DFT results

[DFT (r2SCAN)] Au₄In₅Sn₃ (I4̄2m, No. 121), mercury substitutional on indium (site 3 of 3), Hg doping level: 20%: average bond length at the dopant site (4 nearest neighbors) = 2.954 angstrom
[hybrid DFT (HSE06)] SiO₂ (P6₃22, No. 182), beryllium substitutional on silicon, substitution level 1/12 (remark: doubtful: the cell's symmetry or starting geometry may have kept it from a lower structure): average bond length at the dopant site (4 nearest neighbors) = 1.586 angstrom
[DFT (r2SCAN)] MgCd₂HgSe₄ (I4̄2m, No. 121), antimony substitutional on mercury, substitution level 1/5 (remark: doubtful: the k-mesh, or the interpolation on it, may be too coarse): average bond length at the dopant site (4 nearest neighbors) = 2.840 angstrom, relative change in volume per atom = 1.377 %
[DFT (r2SCAN)] CdHg₂Se₃ (Cc, No. 9), antimony substitutional on cadmium, Sb doping level: 25%: average bond length at the dopant site (4 nearest neighbors) = 2.765 angstrom, relative change in volume per atom = -0.504 %
[DFT (r2SCAN)] Cd₂Hg₂S₃Te (Pm, No. 6), gallium substitutional on mercury (next to 3 S and 1 Te), substitution level 1/8 (remark: doubtful: two programs disagree under PBEsol): average bond length at the dopant site (4 nearest neighbors) = 2.413 angstrom
[DFT (PBEsol)] stannite Cu₂HgSnTe₄, antimony substitutional on tin, substitution level 1/4: average bond length at the dopant site (4 nearest neighbors) = 2.860 angstrom, relative change in volume per atom = 0.343 %
[DFT (r2SCAN)] Cu₂ZnGeTe₄ (I4̄2m, No. 121), vanadium substitutional on germanium, substitution level 1/5 (remark: doubtful: the k-mesh, or the interpolation on it, may be too coarse): average bond length at the dopant site (4 nearest neighbors) = 2.636 angstrom
[DFT (r2SCAN)] GeSi5 (Cc), P substituting for Si (site 3 of 5), 1 in 60: average bond length at the dopant site (4 nearest neighbors) = 2.347 angstrom, relative change in volume per atom = -0.379 %
[DFT (r2SCAN)] InGa₇P₅As₃ (Cm, No. 8), germanium substitutional on gallium (site 6 of 7), Ge doping level: 7.14% (remark: doubtful: the k-mesh, or the interpolation on it, may be too coarse): average bond length at the dopant site (4 nearest neighbors) = 2.434 angstrom
[DFT (r2SCAN)] In₂GaAl₃Sb₆ (P1, No. 1), germanium substitutional on aluminum (site 1 of 2), substitution level 1/9 (remark: doubtful: the k-mesh, or the interpolation on it, may be too coarse): average bond length at the dopant site (4 nearest neighbors) = 2.723 angstrom
[DFT (r2SCAN)] In₄Ga₃As₄Sb₃ (R3m, No. 160), tellurium substitutional on arsenic (next to 4 Ga), Te doping level: 25% (remark: doubtful: the k-mesh, or the interpolation on it, may be too coarse): average bond length at the dopant site (4 nearest neighbors) = 2.773 angstrom
[DFT (r2SCAN)] RbLiCrO4 (P63), Pt substituting for Li, 1 in 6: average bond length at the dopant site (4 nearest neighbors) = 2.001 angstrom, relative change in volume per atom = 0.469 %
[DFT (r2SCAN)] B₇N₅P₂ (R3m, No. 160), tellurium substitutional on phosphorus (site 1 of 2), Te doping level: 25%: average bond length at the dopant site (4 nearest neighbors) = 2.637 angstrom, relative change in volume per atom = 7.035 %
[hybrid DFT (HSE06)] LiNbO3-type ZnSnO₃, silicon substitutional on oxygen, substitution level 1/24 (remark: doubtful: the cells may differ in a second way, such as a distortion that only some of them made, so their differences needn't come from the stated change): average bond length at the dopant site (4 nearest neighbors) = 2.239 angstrom
[DFT (r2SCAN)] MgCdZn₄S₆ (R3, No. 146), gallium substitutional on cadmium, substitution level 1/4 (remark: doubtful: the k-mesh, or the interpolation on it, may be too coarse): average bond length at the dopant site (4 nearest neighbors) = 2.446 angstrom
[hybrid DFT (HSE06)] Mg₂SiO₄ (Cmc2₁, No. 36), niobium substitutional on magnesium (4-fold site), substitution level 1/12 (remark: doubtful: the cells may differ in a second way, such as a distortion that only some of them made, so their differences needn't come from the stated change): average bond length at the dopant site (4 nearest neighbors) = 2.224 angstrom